DFT results

With r2SCAN, we obtain for Au14ZnSn [P4/mmm] a tin 5p occupation number per atom of 3.0 and an occupied Sn 5p band center relative to the Fermi level of -4.51 eV. Calculations on BaNdFe2O5 [P4/mmm] with r2SCAN+U yield a barium 5p occupation number per atom of 5.9, a barycentre of the filled part of the Ba 5p band referenced to the valence band edge E$_v$ of -12.76 eV, a neodymium 5d occupation number per atom of 1.3, a barycentre of the filled part of the Nd 5d band referenced to the valence band edge E$_v$ of -4.51 eV, an iron 3d occupation number per atom of 5.9 and a barycentre of the filled part of the Fe 3d band referenced to the valence band edge E$_v$ of -6.12 eV. With r2SCAN, we obtain for TiTaP$_3$O$_{12}$ [No. 161] an oxygen 2p occupation number per atom of 5.0 and a barycentre of the filled part of the O 2p band referenced to the valence band edge E$_v$ of -2.98 eV. With r2SCAN+rVV10, we obtain for C20H15N3O2 [P-1] a nitrogen 2p occupation number per atom of 3.6 and a barycentre of the filled part of the N 2p band referenced to the valence band edge E$_v$ of -4.73 eV. Calculations on NpMgS$_3$ [No. 11] with r2SCAN yield a neptunium 6d occupation number per atom of 2.3, a neptunium 5f occupation number per atom of 3.9, a barycentre of the filled part of the Np 5f band referenced to the valence band edge E$_v$ of -1.39 eV, a sulfur 3p occupation number per atom of 4.8 and a barycentre of the filled part of the S 3p band referenced to the valence band edge E$_v$ of -2.73 eV. Calculations on Bi$_3$Pd$_4$MgBa$_2$ [No. 115] with r2SCAN+rVV10 yield a barium 5p occupation number per atom of 6.0, an occupied Ba 5p band center relative to the Fermi level of -13.64 eV, a palladium 4d occupation number per atom of 9.5, an occupied Pd 4d band center relative to the Fermi level of -2.96 eV, a bismuth 6s occupation number per atom of 1.7 and an occupied Bi 6s band center relative to the Fermi level of -11.21 eV. With r2SCAN, we obtain for Fe$_2$Ca$_9$N$_8$ [No. 12] an iron 3d occupation number per atom of 6.2, a barycentre of the filled part of the Fe 3d band referenced to the valence band edge E$_v$ of -3.96 eV, a nitrogen 2p occupation number per atom of 4.6 and a barycentre of the filled part of the N 2p band referenced to the valence band edge E$_v$ of -3.08 eV. With r2SCAN, we obtain for Hf3Pt12Ga [P4/mmm] a gallium 4p occupation number per atom of 2.1 and an occupied Ga 4p band center relative to the Fermi level of -4.95 eV. Calculations on C10H12ClNO3 [P21] with r2SCAN+rVV10 yield a carbon 2p occupation number per atom of 2.7, a barycentre of the filled part of the C 2p band referenced to the valence band edge E$_v$ of -4.88 eV, a hydrogen 1s occupation number per atom of 0.7, a barycentre of the filled part of the H 1s band referenced to the valence band edge E$_v$ of -5.30 eV, an oxygen 2p occupation number per atom of 4.7 and a barycentre of the filled part of the O 2p band referenced to the valence band edge E$_v$ of -3.26 eV. Calculations on NpTlK$_2$O$_5$ [No. 71] with r2SCAN yield a neptunium 6d occupation number per atom of 1.8, a barycentre of the filled part of the Np 6d band referenced to the valence band edge E$_v$ of -3.46 eV, a neptunium 5f occupation number per atom of 3.5, a barycentre of the filled part of the Np 5f band referenced to the valence band edge E$_v$ of -2.11 eV, an oxygen 2p occupation number per atom of 4.6 and a barycentre of the filled part of the O 2p band referenced to the valence band edge E$_v$ of -2.10 eV. Calculations on Sc4RhZn2Ga [R-3m] with r2SCAN yield a gallium 4s occupation number per atom of 1.3, an occupied Ga 4s band center relative to the Fermi level of -6.60 eV, a gallium 4p occupation number per atom of 3.0 and an occupied Ga 4p band center relative to the Fermi level of -2.32 eV. Calculations on LaThN2I [P21/m] with r2SCAN+rVV10 yield a lanthanum 5d occupation number per atom of 1.6, a barycentre of the filled part of the La 5d band referenced to the valence band edge E$_v$ of -2.14 eV, a lanthanum 4f occupation number per atom of 0.2, a barycentre of the filled part of the La 4f band referenced to the valence band edge E$_v$ of -1.16 eV, a thorium 6d occupation number per atom of 2.0 and a barycentre of the filled part of the Th 6d band referenced to the valence band edge E$_v$ of -2.55 eV.